First-principles data

Task: estimate the r²SCAN + Boltzmann transport with a constant mean free path result for lanthanum telluride (LaTe3) [Cmcm] (r²SCAN meta-GGA geometry, axes labelled b, c, a from longest to shortest) (remark: this method missed its lab check; without dispersion, so weakly bound layers or chains may lie too far apart; may not be converged; so anisotropic that a polycrystal's value can lie far from the mean; numerically unsure, as it hardly conducts in one direction).
Answer: nH(295 K) from the magnitude of the mean Hall coefficient 1.65 ×10²² cm⁻³

Task: estimate the PBEsol + Boltzmann transport with a constant mean free path result for intermetallic La2MgCu2 [P4/mbm] (geometry optimized at the r²SCAN level) (remark: the same calculation in r2SCAN missed its lab check).
Answer: nH(295 K) from the magnitude of the mean Hall coefficient 3.54 ×10²² cm⁻³ and carrier Hall mobility normalised to a mean free path of 1 nm at 295 K 1.12 cm2/V·s

Task: estimate the r²SCAN with spin–orbit coupling + Boltzmann transport with a constant mean free path result for intermetallic LuPtAl [Pnma] (DFT-r2SCAN optimised structure, b0 < a0 < c0) (remark: the same calculation in r2SCAN missed its lab check; the mean Hall coefficient's sign depends on the scattering that is assumed).
Answer: nH(295 K) from the magnitude of the mean Hall coefficient 22.3 ×10²² cm⁻³ and carrier Hall mobility normalised to a mean free path of 1 nm at 295 K 0.137 cm2/V·s

Q: What does PBEsol + Boltzmann transport with a constant mean free path give for CaPdPb [P-62m] (r2SCAN structure) (remark: the same calculation in r2SCAN missed its lab check)?
A: The nH(295 K) from the magnitude of the mean Hall coefficient is 1.69 ×10²² cm⁻³ and the carrier Hall mobility normalised to a mean free path of 1 nm at 295 K is 1.84 cm2/V·s.

Q: What does LAK + Boltzmann transport with a constant mean free path give for hexagonal YPdAl [P-62m] (geometry optimized at the r²SCAN level) (remark: the same calculation in r2SCAN missed its lab check; may not be converged; so anisotropic that a polycrystal's value can lie far from the mean)?
A: The nH(295 K) from the magnitude of the mean Hall coefficient is 19.8 ×10²² cm⁻³ and the carrier Hall mobility normalised to a mean free path of 1 nm at 295 K is 0.243 cm2/V·s.

Task: estimate the r²SCAN with spin–orbit coupling + Boltzmann transport with a constant mean free path result for B2 TiRh (geometry optimized at the r²SCAN level) (remark: the same calculation in r2SCAN missed its lab check; the lattice has imaginary phonons at 295 K in one or more functionals).
Answer: nH(295 K) from the magnitude of the mean Hall coefficient 6.73 ×10²² cm⁻³ and carrier Hall mobility normalised to a mean free path of 1 nm at 295 K 1.69 cm2/V·s

Q: What does PBEsol + Boltzmann transport with a constant mean free path give for hafnium telluride (Hf3Te2) [I4/mmm] (geometry optimized at the r²SCAN level) (remark: the same calculation in r2SCAN missed its lab check; without dispersion, so weakly bound layers or chains may lie too far apart; so anisotropic that a polycrystal's value can lie far from the mean)?
A: The nH(295 K) from the magnitude of the mean Hall coefficient is 2.64 ×10²² cm⁻³ and the carrier Hall mobility normalised to a mean free path of 1 nm at 295 K is 0.867 cm2/V·s.

Task: estimate the PBEsol + Boltzmann transport with a constant mean free path result for intermetallic LuNiGa [Pnma] (DFT-r2SCAN optimised structure, b0 < a0 < c0) (remark: the same calculation in r2SCAN missed its lab check; so anisotropic that a polycrystal's value can lie far from the mean).
Answer: nH(295 K) from the magnitude of the mean Hall coefficient 4.51 ×10²² cm⁻³ and carrier Hall mobility normalised to a mean free path of 1 nm at 295 K 0.979 cm2/V·s

Task: estimate the r²SCAN + Boltzmann transport with a constant mean free path result for intermetallic YNiGa2 [Cmcm] (r²SCAN meta-GGA geometry, axes labelled b, c, a from longest to shortest) (remark: this method missed its lab check; so anisotropic that a polycrystal's value can lie far from the mean).
Answer: nH(295 K) from the magnitude of the mean Hall coefficient 2.55 ×10²² cm⁻³ and carrier Hall mobility normalised to a mean free path of 1 nm at 295 K 1.39 cm2/V·s

Q: What does PBEsol + Boltzmann transport with a constant mean free path give for Nb5Pd4P4 [I4/m] (r2SCAN structure) (remark: the same calculation in r2SCAN missed its lab check)?
A: The nH(295 K) from the magnitude of the mean Hall coefficient is 2.05 ×10²² cm⁻³ and the carrier Hall mobility normalised to a mean free path of 1 nm at 295 K is 1.34 cm2/V·s.

Task: estimate the r²SCAN with spin–orbit coupling + Boltzmann transport with a constant mean free path result for intermetallic Li2AuBi [F-43m] (geometry optimized at the r²SCAN level) (remark: the same calculation in r2SCAN missed its lab check; the lattice has imaginary phonons at 295 K in one or more functionals).
Answer: nH(295 K) from the magnitude of the mean Hall coefficient 0.180 ×10²² cm⁻³ and carrier Hall mobility normalised to a mean free path of 1 nm at 295 K 5.17 cm2/V·s

Task: estimate the LAK + Boltzmann transport with a constant mean free path result for Zr2SnC MAX phase (geometry optimized at the r²SCAN level) (remark: the same calculation in r2SCAN missed its lab check).
Answer: nH(295 K) from the magnitude of the mean Hall coefficient 3.89 ×10²² cm⁻³ and carrier Hall mobility normalised to a mean free path of 1 nm at 295 K 1.09 cm2/V·s

Q: What does PBEsol + Boltzmann transport with a constant mean free path give for magnesium osmium boride (MgOs3B4) [Cmcm] (r²SCAN meta-GGA geometry, axes labelled b, c, a from longest to shortest) (remark: the same calculation in r2SCAN missed its lab check; so anisotropic that a polycrystal's value can lie far from the mean)?
A: The nH(295 K) from the magnitude of the mean Hall coefficient is 14.5 ×10²² cm⁻³ and the carrier Hall mobility normalised to a mean free path of 1 nm at 295 K is 0.255 cm2/V·s.

Task: estimate the HSE06 + Boltzmann transport with a constant mean free path result for epsilon-HfH2 [I4/mmm] (r2SCAN structure) (remark: the same calculation in r2SCAN missed its lab check).
Answer: nH(295 K) from the magnitude of the mean Hall coefficient 1.52 ×10²² cm⁻³ and carrier Hall mobility normalised to a mean free path of 1 nm at 295 K 2.20 cm2/V·s

Task: estimate the HSE06 + Boltzmann transport with a constant mean free path result for scandium palladium germanide (ScPdGe) [P-62m] (geometry optimized at the r²SCAN level) (remark: the same calculation in r2SCAN missed its lab check).
Answer: nH(295 K) from the magnitude of the mean Hall coefficient 11.1 ×10²² cm⁻³ and carrier Hall mobility normalised to a mean free path of 1 nm at 295 K 0.392 cm2/V·s

Task: estimate the HSE06 + Boltzmann transport with a constant mean free path result for CaNi2Zn3 [P6/mmm] (r2SCAN structure) (remark: the same calculation in r2SCAN missed its lab check; may not be converged; so anisotropic that a polycrystal's value can lie far from the mean).
Answer: nH(295 K) from the magnitude of the mean Hall coefficient 9.61 ×10²² cm⁻³ and carrier Hall mobility normalised to a mean free path of 1 nm at 295 K 0.558 cm2/V·s

Q: What does PBEsol + Boltzmann transport with a constant mean free path give for intermetallic Li2AgSn [Fm-3m] (geometry optimized at the r²SCAN level) (remark: the same calculation in r2SCAN missed its lab check; the lattice has imaginary phonons at 295 K in one or more functionals)?
A: The nH(295 K) from the magnitude of the mean Hall coefficient is 11.5 ×10²² cm⁻³ and the carrier Hall mobility normalised to a mean free path of 1 nm at 295 K is 0.528 cm2/V·s.

Task: estimate the LAK + Boltzmann transport with a constant mean free path result for zirconium oxide (Zr3O) [R32] (geometry optimized at the r²SCAN level) (remark: the same calculation in r2SCAN missed its lab check; so anisotropic that a polycrystal's value can lie far from the mean).
Answer: nH(295 K) from the magnitude of the mean Hall coefficient 0.785 ×10²² cm⁻³ and carrier Hall mobility normalised to a mean free path of 1 nm at 295 K 1.76 cm2/V·s

Q: What does HSE06 + Boltzmann transport with a constant mean free path give for digenite (Cu9S5) (geometry optimized at the r²SCAN level) (remark: the same calculation in r2SCAN missed its lab check; so anisotropic that a polycrystal's value can lie far from the mean)?
A: The nH(295 K) from the magnitude of the mean Hall coefficient is 0.511 ×10²² cm⁻³ and the carrier Hall mobility normalised to a mean free path of 1 nm at 295 K is 3.89 cm2/V·s.

Task: estimate the r²SCAN + Boltzmann transport with a constant mean free path result for B19 MgCd (DFT-r2SCAN optimised structure, b0 < a0 < c0) (remark: this method missed its lab check; the bands' parts of the mean Hall coefficient nearly cancel, so unequal scattering could change even its sign).
Answer: nH(295 K) from the magnitude of the mean Hall coefficient 3.35 ×10²² cm⁻³ and carrier Hall mobility normalised to a mean free path of 1 nm at 295 K 1.44 cm2/V·s

Task: estimate the r²SCAN with spin–orbit coupling + Boltzmann transport with a constant mean free path result for OsO2 [Pa-3] (r2SCAN structure) (remark: the same calculation in r2SCAN missed its lab check).
Answer: nH(295 K) from the magnitude of the mean Hall coefficient 0.719 ×10²² cm⁻³ and carrier Hall mobility normalised to a mean free path of 1 nm at 295 K 3.64 cm2/V·s

Q: What does r²SCAN + Boltzmann transport with a constant mean free path give for hcp Zn [P63/mmc] (geometry optimized at the r²SCAN level) (remark: this method missed its lab check)?
A: The nH(295 K) from the magnitude of the mean Hall coefficient is 4.15 ×10²² cm⁻³ and the carrier Hall mobility normalised to a mean free path of 1 nm at 295 K is 1.59 cm2/V·s.

Q: What does r²SCAN + Boltzmann transport with a constant mean free path give for intermetallic RuAl2 [I4/mmm] (geometry optimized at the r²SCAN level) (remark: this method missed its lab check; its Fermi surface is small, so slight doping could change this greatly; it has a gap, or nearly one, in some functional, so may be no metal)?
A: The nH(295 K) from the magnitude of the mean Hall coefficient is 0.0260 ×10²² cm⁻³ and the carrier Hall mobility normalised to a mean free path of 1 nm at 295 K is 6.03 cm2/V·s.

Task: estimate the HSE06 + Boltzmann transport with a constant mean free path result for barium palladium phosphide (BaPd2P2) [P4/mmm] (geometry optimized at the r²SCAN level) (remark: the same calculation in r2SCAN missed its lab check; so anisotropic that a polycrystal's value can lie far from the mean).
Answer: nH(295 K) from the magnitude of the mean Hall coefficient 3.98 ×10²² cm⁻³ and carrier Hall mobility normalised to a mean free path of 1 nm at 295 K 0.708 cm2/V·s